DFT results

## Pt(CH$_{3}$)$_{2}$(cod) + Si$_{2}$Cl$_{6}$ → Pt(SiCl$_{3}$)(CH$_{3}$)(cod) + SiCl$_{3}$CH$_{3}$ in the gas phase (cod = 1,5-cyclooctadiene), cod: 1,5-cyclooctadiene
PW6B95-D3(BJ)//ωB97X-D3(BJ) results
remark: not checked against measurements; part of the path wasn't followed, so the barrier may be higher
H(TS) − ΣH(isolated starting reactants) at 298 K for step 2 of 2 on the singlet path: -50.3 kJ mol⁻¹

## exchange reaction WOF$_{4}$(g) + In(CH$_{3}$)$_{3}$(g) → WO(CH$_{3}$)F$_{3}$(g) + In(CH$_{3}$)$_{2}$F(g)
PBE0-D3(BJ)//ωB97X-D3(BJ) results
remark: not checked against measurements
H(TS) − ΣH(isolated starting reactants) at 298 K for step 1 of 2 on the singlet path: -26.1 kJ mol⁻¹

## exchange reaction HfI$_{4}$(g) + BCl$_{3}$(g) → HfClI$_{3}$(g) + BCl$_{2}$I(g)
PW6B95-D3(BJ)//ωB97X-D3(BJ) results
remark: not checked against measurements
H(TS) − ΣH(isolated starting reactants) at 298 K for step 1 of 2 on the singlet path: 10.1 kJ mol⁻¹

## the gas-phase ligand exchange Pt(CH3)2(cod) + SiH(CH3)3 → PtH(CH3)(cod) + Si(CH3)4, cod: 1,5-cyclooctadiene
ωB97M-V//ωB97X-D3(BJ) results
remark: not checked against measurements; part of the path wasn't followed, so the barrier may be higher
H(TS) − ΣH(isolated starting reactants) at 298 K for step 1 of 2 on the singlet path: 61.8 kJ mol⁻¹

## gas-phase reaction Hf(CH3O)(MeCp)2(CH3) + cyclo[OSiH2OSiH2OSiH2] → Hf(OSiH2OSiH2OSiH2CH3)(CH3O)(MeCp)2, second reactant: a molecular model of a siloxane ring of three Si; surface modeled: silica
ωB97M-V//ωB97X-D3(BJ) results
remark: not checked against measurements; part of the path wasn't followed, so the barrier may be higher
enthalpy barrier at 298 K for the singlet channel relative to the free reactants: 79.0 kJ mol⁻¹

## gas-phase reaction Ta(NH$_{2}$)I$_{4}$ + NH$_{3}$ → Ta(NH$_{2}$)$_{2}$I$_{3}$ + HI
r2SCAN-D4//ωB97X-D3(BJ) results
remark: the same calculation in ωB97M-V missed its lab check on activation energies
H(TS) − ΣH(isolated starting reactants) at 298 K for step 1 of 2 on the singlet path: -2.0 kJ mol⁻¹

## reaction of gaseous PtH(CH$_{3}$)(cod) with AlH$_{3}$ to give PtH$_{2}$(cod) and AlH$_{2}$(CH$_{3}$), cod: 1,5-cyclooctadiene
ωB97M-V//ωB97X-D3(BJ) results
remark: not checked against measurements; one step's saddle wasn't found in DFT
H(TS) − ΣH(isolated starting reactants) at 298 K for step 1 of 2 on the singlet path: -65.5 kJ mol⁻¹

## exchange reaction WOCl$_{4}$(g) + Ga(CH$_{3}$)$_{3}$(g) → WO(CH$_{3}$)Cl$_{3}$(g) + Ga(CH$_{3}$)$_{2}$Cl(g)
PBE0-D3(BJ)//ωB97X-D3(BJ) results
remark: not checked against measurements; one step's saddle wasn't found in DFT
H(TS) − ΣH(isolated starting reactants) at 298 K for step 2 of 2 on the singlet path: -2.2 kJ mol⁻¹

## gas-phase reaction CpMo(CO)2(CH2CHCH2) + TiCl$_{4}$ → CpMo(CO)2Cl + Ti(CH$_{2}$CHCH$_{2}$)Cl$_{3}$
ωB97M-V//ωB97X-D3(BJ) results
remark: not checked against measurements
H(TS) − ΣH(isolated starting reactants) at 298 K for step 1 of 2 on the singlet path: 124.5 kJ mol⁻¹

## gas-phase oxidative addition Rh(MeCp) + CH4 → RhH(MeCp)(CH3)
ωB97M-V//ωB97X-D3(BJ) results
remark: this method missed its lab check on activation energies; DFT didn't confirm the whole path
TS enthalpy at 298 K vs. separated reactants (triplet path, step 2 of 2): 29.0 kJ mol⁻¹

## the gas-phase reaction CoCp(CO)2 + Si(OCH3)(OSiH3)3 → Co(CH3O)(CO)2 + Si(OSiH3)3(cyclo[CHCHCHCHCH]), second reactant: a molecular model of a methoxy group; surface modeled: silica
r2SCAN-D4//ωB97X-D3(BJ) results
remark: not checked against measurements; a lower saddle may exist
TS enthalpy at 298 K vs. separated reactants (triplet path, step 1 of 2): 188.7 kJ mol⁻¹

## the gas-phase protolysis SiH2INH2 + NH3 → SiH2(NH2)2 + HI
r2SCAN-D4//ωB97X-D3(BJ) results
remark: the same calculation in ωB97M-V missed its lab check on activation energies; a lower saddle may exist
H(TS) − ΣH(isolated starting reactants) at 298 K for step 1 of 2 on the singlet path: 31.8 kJ mol⁻¹

## gas-phase ligand exchange MoCp2Cl2 + SiH3N(CH3)2 → Mo(N(CH3)2)Cp2Cl + SiH3Cl
PW6B95-D3(BJ)//ωB97X-D3(BJ) results
remark: not checked against measurements; part of the path wasn't followed, so the barrier may be higher
H(TS) − ΣH(isolated starting reactants) at 298 K for step 1 of 2 on the singlet path: 129.5 kJ mol⁻¹

## the gas-phase ligand exchange MoO2I2 + Al(N(CH3)2)3 → MoO2(N(CH3)2)I + Al(N(CH3)2)2I
ωB97M-V//ωB97X-D3(BJ) results
remark: not checked against measurements
H(TS) − ΣH(isolated starting reactants) at 298 K for step 1 of 2 on the singlet path: -49.6 kJ mol⁻¹

## gas-phase addition MoO2(acac)2 + BCl3 → MoO(BCl2O)(acac)2Cl, acac: acetylacetonate
r2SCAN-D4//ωB97X-D3(BJ) results
remark: not checked against measurements
H(TS) − ΣH(isolated starting reactants) at 298 K for step 1 of 2 on the singlet path: -21.6 kJ mol⁻¹

## gas-phase addition of BCl$_{3}$ to CrO$_{2}$Cl$_{2}$ to form CrO(BCl$_{2}$O)Cl$_{3}$
r2SCAN-D4//ωB97X-D3(BJ) results
remark: not checked against measurements; part of the path wasn't followed, so the barrier may be higher
H(TS) − ΣH(isolated starting reactants) at 298 K for step 2 of 2 on the singlet path: 34.5 kJ mol⁻¹